Relaxed structures from a DFT study of As on In's site at the In core of the 30° Shockley partial in InP (F-43m)

They can include metastable forms and reference structures, such as a clean host or a free molecule. Learned potentials proposed many of the starting structures, and made any amorphous part.

The defect in the dipole's cell (AsIn287P288), relaxed in r2SCAN:
576
Lattice="22.3452 -20.4671 0.9988 21.172 20.4671 -0.9253 0 0 16.707" pbc="T T T"
P 13.005 9.796 -0.402
In 15.433 10.638 -0.27
In 29.918 10.615 -0.326
In 17.963 3.838 -0.151
P 17.892 6.39 -0.222
P 25.149 6.37 -0.18
In 20.312 7.228 -0.183
In 27.56 7.206 -0.232
P 20.283 9.783 -0.201
P 27.517 9.764 -0.244
In 22.697 10.627 -0.195
P 15.465 13.2 -0.245
P 22.699 13.184 -0.158
In 17.89 14.044 -0.169
In 25.105 14.032 -0.193
P 22.812 2.968 -0.098
In 25.223 3.814 -0.114
P 17.966 16.601 -0.078
P 25.131 16.588 -0.112
In 20.389 17.47 -0.056
In 15.856 0.443 0.036
In 22.936 0.414 0.03
P 13.519 -0.482 0.14
In 27.998 -2.974 0.239
In 13.546 -3.038 0.294
P 30.531 -7.223 0.393
P 32.974 -3.728 0.373
In 11.176 -6.576 0.484
In 32.948 -6.309 0.487
P 11.225 -4.059 0.495
P 8.741 -7.305 0.628
In 6.348 -3.01 0.74
In 35.418 -2.919 0.844
P 6.396 -0.446 0.874
In 4.063 0.468 0.994
P 42.967 -0.439 1.097
In 40.572 0.426 1.16
P 4.411 3.003 1.243
P 35.62 -0.385 1.263
In 6.861 3.835 1.305
In 36.039 3.89 1.437
P 6.925 6.392 1.421
P 36.001 6.44 1.536
P 9.976 -0.643 1.633
In 9.361 7.211 1.618
P 11.89 2.921 1.719
P 33.656 3.173 1.657
In 31.169 7.234 1.73
P 31.142 9.79 1.747
In 11.795 10.682 1.667
In 14.299 3.829 1.847
P 14.243 6.386 1.766
P 16.652 9.79 1.828
In 26.311 10.621 1.846
P 21.522 6.376 1.911
P 28.773 6.368 1.854
In 16.668 7.232 1.856
In 23.935 7.22 1.904
P 23.902 9.777 1.89
In 19.073 10.634 1.886
P 19.092 13.192 1.923
P 26.305 13.177 1.879
In 21.506 14.044 1.939
P 31.258 -0.42 1.994
P 19.176 2.975 1.958
P 26.434 2.968 1.979
In 21.589 3.82 1.975
In 28.846 3.805 1.959
P 21.567 16.602 2.029
In 23.978 17.467 2.002
P 24.17 -0.442 2.115
In 12.243 0.41 2.143
In 19.341 0.426 2.137
In 26.571 0.414 2.083
In 21.948 -16.618 2.242
P 16.94 -0.428 2.186
P 19.543 -17.48 2.281
P 22.015 -14.059 2.329
In 24.429 -13.208 2.338
In 21.997 -6.39 2.34
P 21.927 -3.835 2.265
In 17.098 -2.982 2.3
In 24.341 -2.992 2.274
In 33.51 0.711 2.281
In 17.224 -13.181 2.384
P 17.212 -10.63 2.42
P 24.451 -10.649 2.37
In 19.619 -9.788 2.372
In 26.871 -9.802 2.417
P 19.586 -7.233 2.357
P 26.861 -7.243 2.386
In 14.75 -6.409 2.446
P 14.705 -3.851 2.408
P 29.236 -3.828 2.361
In 31.652 -2.923 2.396
In 29.282 -6.386 2.462
In 9.962 -3.109 2.478
P 31.729 -10.68 2.563
In 12.376 -9.83 2.563
P 12.356 -7.279 2.608
P 34.163 -7.209 2.603
In 7.534 -6.445 2.719
In 36.596 -6.386 2.83
P 7.56 -3.892 2.777
In 7.827 0.428 2.804
P 36.654 -3.825 2.921
In 39.105 -3.005 3.015
P 2.978 -0.44 3.101
P 39.369 -0.455 3.229
In 0.589 0.436 3.159
In 36.979 0.382 3.334
P 8.137 2.929 3.377
P 37.125 2.966 3.536
In 10.593 3.728 3.746
As 32.318 3.978 3.723
P 10.585 6.312 3.729
In 34.81 7.248 3.65
P 32.391 6.434 3.832
In 13.001 7.219 3.837
P 13.006 9.792 3.775
In 29.926 10.643 3.831
In 27.552 7.23 3.932
P 27.522 9.786 3.926
In 15.431 10.643 3.905
P 15.455 13.207 3.929
P 15.521 2.971 3.972
In 17.948 3.818 4.032
In 25.204 3.817 4.049
P 17.885 6.376 3.956
P 25.147 6.375 3.99
In 20.306 7.222 3.994
P 20.285 9.78 3.975
In 22.7 10.631 3.981
P 22.715 13.191 4.016
In 17.881 14.046 4.012
In 25.125 14.048 3.981
In 30.094 0.389 4.135
P 22.801 2.968 4.071
P 29.955 2.953 4.094
P 17.944 16.603 4.111
P 25.192 16.611 4.061
In 20.365 17.465 4.125
P 27.711 -0.468 4.209
P 20.574 -0.439 4.211
In 15.656 0.425 4.238
In 22.968 0.416 4.194
P 23.137 -17.473 4.331
In 25.556 -16.611 4.339
In 20.716 -2.991 4.348
In 18.342 -16.624 4.384
P 25.634 -14.054 4.432
In 20.807 -13.207 4.423
P 23.206 -7.245 4.436
In 18.376 -6.396 4.448
P 25.555 -3.854 4.382
P 18.314 -3.842 4.381
In 27.975 -3.004 4.426
P 13.217 -0.438 4.369
P 18.401 -14.061 4.463
In 28.058 -13.206 4.501
P 20.817 -10.647 4.459
P 28.095 -10.643 4.518
In 16.001 -9.803 4.52
In 23.231 -9.801 4.455
P 15.973 -7.251 4.517
In 25.626 -6.407 4.464
P 32.985 -3.715 4.543
In 13.473 -2.99 4.475
P 13.603 -10.672 4.614
In 30.521 -9.789 4.631
P 30.534 -7.215 4.57
In 11.114 -6.368 4.67
In 32.952 -6.301 4.661
P 11.057 -3.776 4.688
P 8.734 -7.269 4.797
In 6.435 -3.004 4.907
In 35.445 -2.938 5.015
P 6.741 -0.443 4.997
In 4.297 0.426 5.135
In 33.556 0.699 5.07
P 42.883 -0.442 5.287
In 40.493 0.43 5.362
P 4.449 2.982 5.409
P 35.804 -0.426 5.465
In 6.886 3.818 5.462
In 35.921 3.921 5.593
P 6.936 6.38 5.584
P 33.469 3.212 5.709
P 35.992 6.457 5.74
In 9.367 7.211 5.787
In 11.796 10.682 5.841
P 11.841 2.887 5.926
P 14.229 6.363 5.948
In 31.131 7.26 5.911
P 31.127 9.81 5.905
In 14.272 3.798 6.036
P 28.739 6.381 6.02
In 16.657 7.22 6.031
P 16.648 9.781 6
In 26.308 10.616 6.022
P 19.181 2.974 6.133
In 28.715 3.82 6.104
P 21.523 6.374 6.088
In 23.935 7.217 6.079
P 23.9 9.773 6.066
In 19.071 10.628 6.06
P 19.095 13.187 6.093
P 26.298 13.171 6.061
In 21.509 14.044 6.109
P 31.476 -0.36 6.192
P 26.337 2.957 6.172
In 21.593 3.819 6.153
P 21.575 16.603 6.192
In 23.985 17.476 6.158
P 24.131 -0.454 6.31
P 16.962 -0.439 6.283
In 19.357 0.424 6.272
In 26.52 0.407 6.282
In 21.929 -16.614 6.425
P 19.52 -17.479 6.466
P 22.006 -14.056 6.508
In 24.42 -13.198 6.517
P 24.45 -10.64 6.547
P 19.579 -7.238 6.542
In 21.992 -6.397 6.521
P 14.705 -3.862 6.534
P 21.918 -3.843 6.452
P 29.264 -3.807 6.535
In 17.097 -2.991 6.456
In 24.33 -3.002 6.456
In 17.225 -13.184 6.567
P 17.205 -10.632 6.606
In 19.614 -9.792 6.553
In 26.873 -9.794 6.598
P 26.869 -7.233 6.564
In 14.754 -6.418 6.603
In 29.294 -6.371 6.64
In 31.686 -2.889 6.574
In 12.101 0.402 6.564
P 31.731 -10.681 6.737
In 12.371 -9.842 6.694
P 12.357 -7.29 6.695
P 34.16 -7.21 6.777
In 7.528 -6.46 6.906
In 9.926 -3.107 6.917
In 36.593 -6.387 7.013
P 7.528 -3.911 6.998
P 36.642 -3.827 7.115
In 39.083 -2.987 7.203
P 3.008 -0.429 7.188
In 7.683 0.445 7.231
In 0.611 0.435 7.273
P 39.302 -0.434 7.45
In 36.908 0.46 7.586
P 8.094 2.965 7.578
P 9.932 -0.633 7.742
P 37.047 3.02 7.697
In 34.765 7.286 7.839
In 10.562 3.747 7.942
In 32.322 3.927 7.904
P 10.577 6.326 7.908
P 13.006 9.795 7.95
P 32.354 6.47 7.975
In 12.997 7.223 8.013
In 29.909 10.628 8.007
P 15.551 2.976 8.146
P 17.892 6.39 8.132
In 27.54 7.22 8.116
P 27.51 9.774 8.106
In 15.434 10.639 8.08
P 15.464 13.201 8.101
In 30.167 0.458 8.221
P 29.973 3.004 8.159
In 17.964 3.838 8.204
P 25.133 6.373 8.175
In 20.312 7.227 8.171
P 20.284 9.782 8.152
In 22.698 10.627 8.158
P 22.699 13.183 8.194
In 17.89 14.046 8.182
In 25.106 14.032 8.159
P 25.132 16.588 8.24
P 22.776 2.962 8.267
In 25.173 3.817 8.26
P 17.964 16.604 8.271
In 20.388 17.471 8.296
P 20.524 -0.436 8.399
P 27.775 -0.434 8.351
In 15.856 0.442 8.39
In 22.929 0.409 8.386
P 23.143 -17.476 8.495
In 25.565 -16.615 8.496
In 20.696 -2.988 8.527
P 13.52 -0.482 8.494
In 18.297 -16.62 8.552
P 18.395 -14.061 8.646
P 25.636 -14.058 8.597
In 20.803 -13.208 8.605
P 20.82 -10.648 8.637
In 23.233 -9.799 8.635
P 23.215 -7.242 8.613
In 18.361 -6.391 8.628
In 25.634 -6.395 8.639
P 18.289 -3.835 8.561
P 25.574 -3.839 8.556
In 13.546 -3.038 8.647
In 27.995 -2.979 8.593
In 28.064 -13.221 8.667
P 28.094 -10.655 8.692
In 15.986 -9.795 8.7
P 15.953 -7.239 8.699
P 30.53 -7.225 8.748
P 32.975 -3.736 8.725
P 13.574 -10.627 8.796
In 30.519 -9.798 8.806
In 11.176 -6.576 8.835
In 32.949 -6.316 8.839
P 11.226 -4.059 8.847
P 8.738 -7.295 8.973
In 6.348 -3.011 9.092
In 35.417 -2.923 9.199
P 6.396 -0.447 9.226
In 4.063 0.467 9.346
P 42.961 -0.438 9.448
In 40.565 0.426 9.51
P 35.62 -0.392 9.621
P 4.415 3.001 9.593
In 6.865 3.833 9.657
In 35.911 3.884 9.835
P 6.926 6.39 9.774
P 35.97 6.435 9.904
P 9.977 -0.643 9.985
P 33.506 3.116 9.98
In 9.362 7.209 9.972
In 11.796 10.678 10.02
P 11.891 2.922 10.073
P 14.243 6.387 10.12
In 31.139 7.289 10.073
P 31.129 9.833 10.087
In 14.3 3.829 10.201
P 28.757 6.387 10.198
In 16.668 7.233 10.21
P 16.652 9.791 10.179
P 23.902 9.78 10.246
In 19.074 10.634 10.239
In 26.311 10.624 10.203
P 26.306 13.18 10.234
P 31.257 -0.454 10.337
P 19.169 2.975 10.319
P 26.417 2.97 10.332
In 21.579 3.822 10.346
In 28.817 3.827 10.279
P 21.52 6.377 10.269
In 23.932 7.224 10.264
P 19.092 13.193 10.274
In 21.507 14.044 10.292
In 26.57 0.416 10.435
P 21.568 16.602 10.38
In 23.979 17.466 10.355
P 16.939 -0.428 10.541
P 24.169 -0.442 10.47
In 12.243 0.41 10.496
In 19.34 0.426 10.493
P 19.513 -17.479 10.62
In 21.926 -16.62 10.588
P 21.926 -3.838 10.618
In 24.34 -2.993 10.627
P 22.009 -14.063 10.683
In 17.201 -13.194 10.743
In 24.424 -13.212 10.692
P 24.447 -10.652 10.724
In 19.611 -9.795 10.726
P 19.583 -7.239 10.71
P 26.856 -7.248 10.74
In 21.995 -6.393 10.693
P 29.23 -3.838 10.714
In 17.098 -2.981 10.654
In 31.65 -2.95 10.75
In 33.506 0.659 10.673
P 17.202 -10.64 10.775
In 26.867 -9.806 10.771
In 14.751 -6.406 10.8
In 29.278 -6.394 10.816
P 14.705 -3.849 10.762
In 9.963 -3.109 10.83
P 31.729 -10.682 10.917
In 12.374 -9.822 10.919
P 12.356 -7.272 10.962
P 34.163 -7.214 10.955
In 7.535 -6.444 11.071
P 7.561 -3.891 11.13
In 36.598 -6.396 11.181
In 7.827 0.426 11.157
P 36.66 -3.837 11.268
In 39.107 -3.007 11.368
P 2.978 -0.441 11.453
In 0.589 0.434 11.509
P 39.373 -0.458 11.582
In 36.981 0.376 11.688
P 8.137 2.927 11.73
P 37.095 2.962 11.884
In 34.776 7.267 12.012
In 10.592 3.727 12.1
In 32.381 3.976 12.122
P 10.585 6.311 12.083
P 13.005 9.792 12.129
P 32.348 6.507 12.151
In 13.001 7.218 12.191
In 29.926 10.654 12.192
P 15.519 2.972 12.329
P 30.036 2.968 12.345
P 17.885 6.378 12.312
P 25.151 6.378 12.348
In 27.556 7.233 12.291
P 20.285 9.783 12.33
P 27.525 9.79 12.283
In 15.431 10.641 12.259
In 22.7 10.633 12.338
P 15.455 13.204 12.283
In 25.126 14.048 12.338
P 22.815 2.972 12.433
In 17.944 3.821 12.391
In 25.22 3.821 12.418
In 20.306 7.225 12.352
P 22.715 13.193 12.371
In 17.881 14.042 12.364
P 25.192 16.61 12.416
In 22.972 0.42 12.549
In 30.12 0.388 12.468
P 17.947 16.599 12.462
In 20.368 17.462 12.478
P 27.729 -0.45 12.559
P 20.578 -0.437 12.565
In 15.656 0.427 12.592
P 23.138 -17.475 12.667
In 18.316 -16.629 12.726
In 25.557 -16.612 12.684
P 18.316 -3.84 12.734
P 25.562 -3.845 12.735
In 20.718 -2.988 12.702
P 13.217 -0.436 12.723
P 18.393 -14.066 12.817
P 25.634 -14.055 12.783
In 20.8 -13.209 12.777
P 20.815 -10.649 12.812
In 23.229 -9.8 12.809
P 23.208 -7.242 12.789
In 18.378 -6.395 12.802
In 25.628 -6.401 12.817
In 13.473 -2.988 12.829
In 27.982 -2.992 12.777
In 28.058 -13.207 12.853
P 28.094 -10.645 12.87
In 16.003 -9.8 12.876
P 15.975 -7.248 12.871
P 30.534 -7.22 12.924
P 32.99 -3.725 12.898
P 13.604 -10.657 12.972
In 30.521 -9.792 12.985
In 11.114 -6.363 13.025
In 32.953 -6.308 13.015
P 11.057 -3.771 13.042
P 8.733 -7.261 13.153
In 6.436 -3.006 13.262
In 35.458 -2.968 13.368
P 6.742 -0.445 13.351
In 4.297 0.425 13.488
In 33.597 0.657 13.474
P 42.89 -0.446 13.64
In 40.5 0.426 13.714
P 35.844 -0.469 13.822
P 4.448 2.981 13.759
In 6.885 3.817 13.814
P 6.936 6.38 13.936
In 35.961 3.895 13.997
P 35.985 6.443 14.084
In 9.366 7.21 14.14
P 33.573 3.11 14.187
In 11.795 10.681 14.196
P 11.838 2.887 14.281
P 14.228 6.363 14.303
In 31.147 7.287 14.264
P 31.132 9.831 14.269
In 14.268 3.798 14.391
In 28.834 3.828 14.429
P 21.527 6.377 14.443
P 28.763 6.387 14.371
In 16.655 7.221 14.386
In 23.941 7.219 14.437
P 16.647 9.782 14.355
P 23.903 9.775 14.422
In 19.07 10.629 14.415
In 26.313 10.614 14.382
P 19.094 13.187 14.447
P 26.3 13.169 14.418
P 31.475 -0.372 14.541
P 19.187 2.977 14.488
P 26.431 2.972 14.507
In 21.601 3.821 14.511
In 21.509 14.044 14.464
P 21.575 16.602 14.547
In 23.985 17.476 14.512
P 16.964 -0.436 14.637
In 19.359 0.427 14.626
In 26.536 0.417 14.635
P 24.145 -0.444 14.662
P 19.54 -17.483 14.789
In 21.943 -16.614 14.762
P 21.924 -3.837 14.805
In 17.099 -2.988 14.809
In 24.337 -2.993 14.809
P 22.01 -14.056 14.857
In 17.214 -13.188 14.919
In 24.422 -13.197 14.868
P 24.451 -10.639 14.899
In 19.615 -9.791 14.907
In 26.873 -9.793 14.95
P 19.582 -7.235 14.895
P 26.868 -7.233 14.917
In 21.995 -6.392 14.875
P 14.708 -3.858 14.888
P 29.261 -3.81 14.887
In 31.683 -2.898 14.925
In 12.1 0.402 14.919
P 17.207 -10.634 14.96
In 14.758 -6.413 14.957
In 29.292 -6.372 14.992
P 31.73 -10.683 15.091
In 12.377 -9.829 15.053
P 12.36 -7.28 15.051
P 34.16 -7.211 15.134
In 7.53 -6.463 15.268
In 9.925 -3.107 15.271
In 36.595 -6.397 15.371
P 7.529 -3.914 15.355
P 36.648 -3.84 15.477
P 3.01 -0.429 15.542
In 39.09 -2.996 15.557
In 0.614 0.436 15.627
In 7.682 0.445 15.585
P 39.322 -0.445 15.806
In 36.93 0.449 15.94
P 8.09 2.965 15.932
P 37.167 3 16.04
P 9.931 -0.633 16.097
In 34.772 7.281 16.185
In 10.559 3.747 16.297
In 32.41 3.893 16.309
P 10.575 6.326 16.262
P 32.367 6.449 16.321
In 12.996 7.223 16.368
P 15.551 2.977 16.499
P 30.03 3.011 16.533
In 30.175 0.461 16.571
P 27.782 -0.43 16.705
P 23.145 -17.474 16.844
In 25.566 -16.614 16.848
P 20.53 -0.431 16.75
In 18.382 -16.614 16.896
P 25.638 -14.057 16.949
P 18.292 -3.832 16.913
P 25.578 -3.834 16.91
In 20.7 -2.983 16.879
P 18.411 -14.054 16.993
In 20.814 -13.2 16.955
In 28.065 -13.219 17.02
P 28.095 -10.654 17.044
P 20.826 -10.642 16.989
In 23.239 -9.793 16.988
P 23.219 -7.237 16.966
In 18.364 -6.388 16.981
In 25.637 -6.39 16.993
P 13.58 -10.63 17.149
In 15.989 -9.793 17.053
P 15.956 -7.237 17.052
In 30.52 -9.796 17.159
